Computed values

Within HSE06, an Al vacancy near the Si3N4/polar-Al0.25Ga0.75N interfaces (5.8 Å into the Al0.25Ga0.75N from interface 1, the metal face, (0001), of Al0.25Ga0.75N against Si3N4, at a site bonded to 4 N) (remark: one site in one model; a metastable level; the defect moves or rebonds away from this site; this method missed its lab check) is found to have a defect level above the Al0.25Ga0.75N VBM for a change of charge from +3 to +2 with atoms frozen in the initial-state geometry of 2.27 eV, an E(q = +2, geometry of q = +3) − E(q = +2, relaxed geometry) of 1.00 eV, a defect level above the Al0.25Ga0.75N VBM for a change of charge from +2 to +3 with atoms frozen in the initial-state geometry of 0.32 eV, an E(q = +3, geometry of q = +2) − E(q = +3, relaxed geometry) of 0.95 eV and a ΔQ (+3/+2) of 4.1 amu^½ Å.